Simulation summary

## Si(100)-(2×1), with one H on each dimer atom, In atom (in CH3In; bonded to C, and to 2 Si of the surface) of reacted InMe3 (split into CH3In (on Si) and 2 × CH3 (on Si)), coverage 0.85 per nm²
HSE06 ΔSCF on r²SCAN+rVV10 geometries results
remark: not checked against measurements; other products may be lower
In 3d5/2 CLS w.r.t. In bound to 3 C in gaseous Me3In: -1.35 eV

## silanol-terminated SiO₂ (α-cristobalite, (101) face) with 4.9 single ≡Si–OH sites per nm², In atom (bonded to 3 C, and to O of the surface) of intact adsorbed InEt3, at a coverage of 0.61/nm²
r²SCAN ΔSCF on r²SCAN+rVV10 geometries results
remark: not checked against measurements
core-level In 3d5/2 binding-energy shift (relative to In bonded to 3 C in gaseous InEt3): -1.04 eV
initial-state part of the In 3d5/2 shift (relative to In bonded to 3 C in gaseous InEt3): -0.40 eV
final-state (screening) part of the In 3d5/2 shift (relative to In bonded to 3 C in gaseous InEt3): -0.64 eV

## bixbyite-phase In₂O₃ (111) surface after fluorination (3.4 × 10¹⁴ bridging F atoms/cm²), surface In atom (bonded to 5 O; 1.2 Å below the surface's top heavy atom; one of 3 alike)
HSE06 ΔSCF on r²SCAN+rVV10 geometries results
remark: its lab check passed, but had no case like this
In 3d5/2 chemical shift referenced to the substrate's own In 3d5/2 line: 0.17 eV

## amorphous InGaZnO4 with 6.9 OH per nm², surface In atom (bonded to 4 O, and to Cl of the adsorbate; 1.3 Å below the adsorbate-free surface's top heavy atom) beside reacted HCl (split into Cl (on In) and H (on O)), coverage 0.86 per nm²
PBEsol ΔSCF on r²SCAN+rVV10 geometries results
remark: its lab check passed, but had no case like this; one small patch, and a learned potential made the glass; the surface is metastable, as it has a lower form; other products may be lower
In 3d5/2 chemical shift referenced to the substrate's own In 3d5/2 line: 0.67 eV

## clean Rh(111), In atom (in C2H6In; bonded to 2 C, and to 3 Rh of the surface) of the adsorbed product of the step InMe3 → InMe2* + Me*, at a coverage of 1.01/nm²
RPBE ΔSCF on r²SCAN+rVV10 geometries results
remark: not checked against measurements; the product may have lower forms
core-level In 3d5/2 binding-energy shift (relative to In bonded to 3 C in gaseous InMe3, after adding the adsorbate-free surface's work function): -2.07 eV

## ZnO(0001) (wurtzite, hydroxylated, 5.6 bridging OH/nm²), In atom (in C2H6In; bonded to 2 C, and to 2 O of the surface) of reacted InMe3 (split into C2H6In (on O) and CH3 (on Zn)), at a coverage of 0.92/nm²
HSE06 ΔSCF on r²SCAN+rVV10 geometries results
remark: not checked against measurements; the slab has an unscreened polarization field; other products may be lower
In 3d5/2 CLS w.r.t. In bound to 3 C in gaseous Me3In: -3.04 eV

## clean C54-TiSi₂(001), In atom (in C2H6In; bonded to 2 C, and to 2 Si and 2 Ti of the surface) of reacted InMe3 (split into C2H6In (on Si and Ti) and CH3 (on Si)), at a coverage of 0.64/nm²
RPBE ΔSCF on r²SCAN+rVV10 geometries results
remark: not checked against measurements; the thin slab distorts; the surface is metastable, as it has a lower form; other products may be lower
core-level In 3d5/2 binding-energy shift (relative to In bonded to 3 C in gaseous InMe3, after adding the adsorbate-free surface's work function): -2.61 eV

## Ir(111)-(2×2)-O (θ = 1/4, fcc sites), In atom (in CH3In; bonded to C, and to 3 Ir of the surface) of reacted InMe3 (split into CH3In (on Ir) and 2 × CH3 (on Ir)), at a coverage of 0.98/nm²
r²SCAN ΔSCF on r²SCAN+rVV10 geometries results
remark: not checked against measurements; other products may be lower
core-level In 3d5/2 binding-energy shift (relative to In bonded to 3 C in gaseous InMe3, after adding the adsorbate-free surface's work function): -0.62 eV
initial-state part of the In 3d5/2 shift (relative to In bonded to 3 C in gaseous InMe3, after adding the adsorbate-free surface's work function): 2.31 eV
final-state (screening) part of the In 3d5/2 shift (relative to In bonded to 3 C in gaseous InMe3, after adding the adsorbate-free surface's work function): -2.93 eV